1. Ca2InO3F in No. 129: HSE06 theoretical band gap 3.62 eV
2. InGa2BSb3P in No. 8, (010) in-plane biaxial strain of -1%: AM05 theoretical band gap 0.00 eV
3. MoW3O12 in P4: B3PW91 theoretical band gap 1.91 eV
4. MgZn5O6 in P-3m1, +0.5% uniaxial strain along [0001]: HSE06 theoretical band gap 3.10 eV
5. Cd3Sn3Bi2AsSb3 in No. 8: HSE06 theoretical band gap 0.00 eV
6. ordered Ta0.5Nb1.5Ni in No. 38, (100) in-plane biaxial strain of -0.8%: HISS theoretical band gap 0.00 eV
7. CsKAuP in No. 11, at 4 gigapascals: HSE06 theoretical band gap 1.30 eV
8. Ba3CaMg2 in P4/mmm: HISS theoretical band gap 0.00 eV
9. Ag5Cu3 in P4/mmm: r2SCAN theoretical band gap 0.00 eV
10. Al2B3P5 in No. 44: SCAN0 theoretical band gap 1.77 eV
11. K2RbSc3Se6 in No. 8: DD-r²SCANH theoretical band gap 2.90 eV
12. LiYRhSb in F-43m: r2SCAN theoretical band gap 0.88 eV
13. Ca2PdCuP2 in No. 187: optB88-vdW theoretical band gap 0.00 eV
14. V2Al in No. 63, (010) in-plane biaxial strain of +3%: HISS theoretical band gap 0.00 eV
15. zinc-blende magnesium selenide in No. 216, (111) in-plane biaxial strain of +1.5%: PBEsol theoretical band gap 2.34 eV; vs measured: unstrained MgSe (zincblende, F-43m): band gap = 4.0 eV
16. LiYRhAs in No. 216: PBEsol theoretical band gap 0.39 eV
17. ZrSnSSe3 in No. 156, at 1.5 gigapascals: HSE06+D3 theoretical band gap 1.12 eV
18. PtNi in No. 166, (11-20) in-plane biaxial strain of +1%: r2SCAN theoretical band gap 0.00 eV; vs measured: unstrained Pt0.5Ni0.5 (alloy, disordered fcc, Fm-3m): band gap = 0 eV (a metal, no gap)
19. B2NP in No. 31, at 3 gigapascals: PBEsol (remark: doubtful: the gap is so narrow that the bands may be crossed or inverted) theoretical band gap 0.13 eV
20. InGaB3As5 in No. 8: HSE06 theoretical band gap 0.75 eV
21. Rb2SeCl4IBr in I4mm, +1.5% shear strain between [100] and [001]: HSE06 theoretical band gap 2.38 eV
22. GaB3AsBi3 in No. 8: HSE06 theoretical band gap 0.44 eV
23. Mg2PbSnSe4 in No. 10: M08-HX theoretical band gap 2.95 eV
24. TaGe in I41md: HISS theoretical band gap 0.00 eV